r2SCAN+rVV10 gives BiRuO5 (P1) a B_0 of 28 GPa.

r2SCAN predicts that anti-ThCr2Si2-type Gd2BiO2 has a formation energy from the elements of -2.9 eV atom⁻¹.

r2SCANh, of the electrons alone, at long wavelengths gives CaSn(BO3)2 (R-3) a birefringence Δn of 0.111 and a refr. index of 1.731. In the lab, CaSn(BO3)2 (R-3) shows a size of the birefringence of 0.118 (nordenskioldine) and a refractive index of 1.66 (nordenskiöldine, at 589 nm, along c).

optB86b-vdW gives Nb2PtTe6 (C2/m) a ρ of 7.88 g/cm^3, a decomposition energy ΔE_d (compound minus competing phases) of 45 meV per atom and a D(E_F) of 0.21 per eV per atom.